First-principles data

TiN(111), with a full layer of O in the places of the next N, and H on one O in three, carrying the product of O-H* + Ru(tmm)(CO)3 → O-Ru(CO)3(tmm·H)*, H2 adsorbed, 0.93 nm² cell, gas at 10 Pa; transition-state theory on optB88-vdW//r2SCAN+rVV10 (remark: not checked against measurements; the precursor's own reaction is doubtful; the reference surface relaxed to a lower form); log10(equilibrium coverage) of the molecularly adsorbed species at 250 °C, as a fraction of sites and with reactions neglected: -7.6
W(110) (clean surface), HfCl4 adsorbed on a full inhibitor layer of (3-aminopropyl)triethoxysilane (bound by APTES → SiC7H18NO2* + C2H5O*; 1.3 per nm²), less one molecule per cell,, 1.48 nm² cell, gas at 10 Pa; transition-state theory on r2SCAN+rVV10 (remark: not checked against measurements; with estimated vibrations); log10(equilibrium coverage) of the molecularly adsorbed species at 250 °C, as a fraction of sites and with reactions neglected: 0.0
methylated amorphous SiO2 (a model of SiOCH), with 2.8 Si-CH3 and 1.4 OH per nm², carrying the product of O-H* + Mo(NMe2)4 → O-Mo(NMe2)3* + HNMe2, reaction Mo(NMe2)3* + H2 → MoH(NMe2)2* + HNMe2, 1.45 nm² cell, gas at 10 Pa; transition-state theory on optB88-vdW//r2SCAN+rVV10 (remark: not checked against measurements; a structure isn't fully relaxed; one patch of a glass that a learned potential made; the reference surface isn't in its lowest form; the reference surface relaxed to a lower form; the slab may have a lower form); decadic logarithm of the reverse reaction rate constant, k in s⁻¹, at 250 °C: 3.8; E_A (Arrhenius) for volatile product desorption at 250 °C: 0.77 eV; decadic logarithm of the rate constant for release of the gaseous product from the surface in s⁻¹ at 250 °C: 10.0
Cu(100), with half a layer of Cl in fourfold hollows (c(2×2)), reaction RuO4 → RuO3(Cl)* + O* (insertion of its Ru=O into the surface's bond to Cl, with what it took from the surface in brackets, in which further bonds part too), 1.01 nm² cell; optB88-vdW//r2SCAN+rVV10 (remark: r2SCAN+rVV10 missed its lab check on barriers; a higher saddle may lie on the way; the saddle may be that of another motion); E_a from the adsorbed state: 1.28 eV; transition-state energy relative to the separated reactants: 0.91 eV
amorphous HfO2 with 6.7×10¹⁴ OH/cm², reaction HfCl4 → HfCl3* + Cl* at a full inhibitor layer of HCOOH (bound by HCOOH + OH* → CHO2* + H2O; 6.7 per nm²), 1.19 nm² cell; r2SCAN+rVV10 (remark: not checked against measurements; one patch of a glass that a learned potential made; other bonds change too); reaction energy from the separated reactants to the adsorbed products: 0.00 eV
hydroxylated monoclinic ZrO2(-111), with 4.5 bridging OH per nm², carrying the product of O-H* + Ru(PhEt)(Et-chd) → O-Ru(PhEt)(Et-chd·H)*, reaction Ru(PhEt)(Et-chd·H)* + H2 → Ru(Et-chd·H)(H2)* + PhEt (with further changes of bonds, with the co-reactant's H-H bond parted), 1.33 nm² cell, gas at 10 Pa; transition-state theory on rev-vdW-DF2//r2SCAN+rVV10 (remark: not checked against measurements; a lower path may exist; an unconfirmed saddle; other bonds change too; the saddle may be that of another motion; with estimated vibrations); base-10 logarithm of the per-site net rate in s⁻¹ at 150 °C, assuming no competing reactions: -13.4; base-10 logarithm of the per-site net rate in s⁻¹ at 250 °C, assuming no competing reactions: -10.4; base-10 logarithm of the per-site net rate in s⁻¹ at 350 °C, assuming no competing reactions: -8.3; base-10 logarithm of the per-site net rate in s⁻¹ at 450 °C, assuming no competing reactions: -6.8
clean (100)-oriented TiC surface, tetrakis(ethylmethylamido)hafnium adsorbed, 1.21 nm² cell; r2SCAN+rVV10 (remark: crowded by its periodic images); minimum Hf(molecule)–C(surface) distance: 2.44 Å; minimum N(molecule)–Ti(surface) distance: 2.37 Å; Δd_max(Hf–N)/d_0 upon adsorption: 8 %; net Bader charge on the adsorbed molecule: -0.14 e
amorphous Al2O3 with 7.2×10¹⁴ OH/cm², H2 adsorbed on a full inhibitor layer of 1-octanethiol (bound by OctSH + OH* → C8H17S* + H2O; 4.5 per nm²), 1.11 nm² cell, gas at 10 Pa; transition-state theory on r2SCAN+rVV10 (remark: this method missed its lab check on layers' densities and losses; one patch of a glass that a learned potential made; the slab has a lower form); log10(equilibrium coverage) of the molecularly adsorbed species at 250 °C, as a fraction of sites and with reactions neglected: -9.2
β-Si3N4(0001) slab with coverages of 6.0 nm⁻² for Si-H and 6.0 nm⁻² for NH, reaction N-H* + RuCp2 → N-Ru(C5H5)* + CpH (RuCp2 = bis(cyclopentadienyl)ruthenium), 1.50 nm² cell; optB88-vdW//r2SCAN+rVV10 (remark: not checked against measurements; other bonds change too); reaction energy to the fully separated products, referenced to the separated reactants: 1.38 eV
Ru(0001) (clean surface), reaction Rh(acac)3 → Rh(acac)2* + acac* (Rh(acac)3 = tris(acetylacetonato)rhodium) at a full inhibitor layer of aniline (bound by aniline → C6H6N* + ½ H2; 1.9 per nm²), 1.57 nm² cell; optB88-vdW//r2SCAN+rVV10 (remark: not checked against measurements); transition-state energy relative to the separated reactants: 1.15 eV; E_a from the adsorbed state: 2.32 eV; shift of the transition-state energy by the inhibitor, inhibited less uninhibited surface, each at its best site: 3.68 eV; reaction energy from the separated reactants to the adsorbed products: -0.22 eV
amorphous MoO3 with 4.1 OH per nm² (a model of molybdenum's native oxide), carrying the product of Ru(dmbd)(CO)3 → Ru(dmbd)(CO)2* + CO, H2 adsorbed, 1.46 nm² cell, gas at 10 Pa; transition-state theory on rev-vdW-DF2//r2SCAN+rVV10 (remark: not checked against measurements; one patch of a glass that a learned potential made; the precursor's own reaction is doubtful); log10(equilibrium coverage) of the molecularly adsorbed species at 250 °C, as a fraction of sites and with reactions neglected: -12.4
bare Mo(110), reaction MoF6 → MoF5* + F* at a full inhibitor layer of butylphosphonic acid (bound by BuPO3H2 → PC4H10O3* + ½ H2; 5.9 per nm²), 1.54 nm² cell, gas at 10 Pa; transition-state theory on r2SCAN+rVV10 (remark: not checked against measurements; a structure isn't fully relaxed; each molecule is taken to wait as the bound ion; from a constrained structure, not a true saddle; its electronic state is in doubt; the adsorbed precursor is ionized, so this holds only at about one per cell; the final products' energy is unknown; the inhibitors move aside, over an unknown barrier; with estimated vibrations); base-10 logarithm of the per-site net rate in s⁻¹ at 250 °C, assuming no competing reactions: -40.7; base-10 logarithm of the per-site net rate in s⁻¹ at 400 °C, assuming no competing reactions: -29.9; base-10 logarithm of the per-site net rate in s⁻¹ at 550 °C, assuming no competing reactions: -24.2
amorphous WO3 with an OH density of 4.1 nm⁻², as a model of native W oxide, tetrakis(dimethylamido)hafnium adsorbed on a full inhibitor layer of 3-hexyne (bound by hexyne + H* → C6H11*; 2.7 per nm²), less one molecule per cell,, 1.46 nm² cell, gas at 10 Pa; transition-state theory on rev-vdW-DF2//r2SCAN+rVV10 (remark: not checked against measurements; one patch of a glass that a learned potential made; with estimated vibrations); log10(equilibrium coverage) of the molecularly adsorbed species at 250 °C, as a fraction of sites and with reactions neglected: -8.0